crystal  space group  system  method  remark  surface formation energy [J m⁻²]
RuMnO4  Cmmm  (010) surface, 6.4 Å film  PBE  doubtful  0.70
BaAl4  I4/mmm  (100) surface plane, 6.8 Å film  r2SCAN  -  0.89
In2PSb  R3m  (11-20) surface plane, 6.7 Å film  PBE  -  0.41
Cu3Sn  Pmmn  (100) surface plane, 6.5 Å film  PBEsol  -  1.38
rutile germanium oxide  P4_2/mnm  (100) surface plane, 11.1 Å film  PBE+D3(BJ)  doubtful: it includes the strain energy of another functional's geometry  1.18
InBP2  R3m  (11-20) surface plane, 3.6 Å film  r2SCAN+rVV10  doubtful: it includes the strain energy of another functional's geometry  0.31
TiCoSi  Pnma  (001) surface plane, 13.8 Å film  PBE  -  2.69
wolframite-type scandium orthotantalate  P2/c  (010) surface plane, 5.7 Å film  r2SCAN+D3(BJ)  -  1.20
rhombohedral elemental antimony  R-3m  (0001) surface plane, 3.7 Å film  LDA (VWN)  doubtful: it includes the strain energy of another functional's geometry  0.34
Pt2Ni3Cu  P2/m  (001) surface plane, 12.5 Å film  PET-OMat-S (machine-learned potential)  -  1.52
Ti2GeSi3  C2  (100) surface, 8.4 Å film  vdW-DF-cx  doubtful: it includes the strain energy of another functional's geometry  2.05
NaLiS2  C2/m  (010) surface plane, 6.9 Å film  PBEsol  -  0.47
Ga5AlAs6  Cm  (010) surface, 12.2 Å film  SevenNet-0 (machine-learned potential)  -  0.54
karrooite (magnesium dititanate)  -  (001) surface plane, 5.0 Å film  MACE-MPA-0 (machine-learned potential)  -  1.17
BaCaF4  R-3m  (11-20) surface plane, 8.4 Å film  PBE  -  0.32
orthorhombic rhodium monogermanide  -  (001) surface plane, 9.7 Å film  PBE  -  1.47
NaLuS2 (sodium lutetium sulfide)  R-3m  (11-20) surface plane, 3.9 Å film  PBE  doubtful: it includes the strain energy of another functional's geometry  0.70
InGa2Al2As5  Cm  (010) surface plane, 8.2 Å film  PET-MAD-S 1.6 (machine-learned potential)  -  0.71
AlCu  R-3m  (10-10) surface plane, 6.4 Å film  EAM (force field)  -  1.43
ilmenite-type zinc metagermanate  -  (11-20) surface plane, 10.1 Å film  rigid-ion Morse (force field)  -  1.89
orthorhombic iron disulphide  -  (010) surface plane, 8.1 Å film  PET-OMAD-S (machine-learned potential)  -  1.40
ZrTi5N6  C2/m  (010) surface plane, 9.2 Å film  MACE-MPA-0 (machine-learned potential)  -  2.60
MoSiC2  P6_3mc  (11-20) surface plane, 6.2 Å film  PET-MAD-S 1.6 (machine-learned potential)  -  1.96
InBNSb  R3m  (11-20) surface plane, 9.0 Å film  PBE  doubtful: it includes the strain energy of another functional's geometry  0.38
HfVSi4  Amm2  (010) surface plane, 5.4 Å film  PET-OMat-S (machine-learned potential)  -  1.79
KSrCO3F  P-6m2  (11-20) surface plane, 5.2 Å film  r2SCAN+D3(BJ)-ATM  -  0.58
YTaO4 (yttrium orthotantalate)  P2_1  (100) surface plane, 15.3 Å film  LDA  doubtful: it includes the strain energy of another functional's geometry  1.44
YPdGe  F-43m  (110) surface plane, 9.1 Å film  PBEsol  doubtful: it includes the strain energy of another functional's geometry  1.13
CaZn2Sb2  P-3m1  (11-20) surface plane, 8.8 Å film  MACE-MPA-0 (machine-learned potential)  -  0.48
WMo4  Fmmm  (010) surface plane, 6.7 Å film  PBEsol  -  3.26
TiNbCN  R3m  (11-20) surface plane, 6.2 Å film  vdW-DF-C09  doubtful: it includes the strain energy of another functional's geometry  3.48
TaAsP  C2/m  (100) surface plane, 12.1 Å film  r2SCAN  -  1.67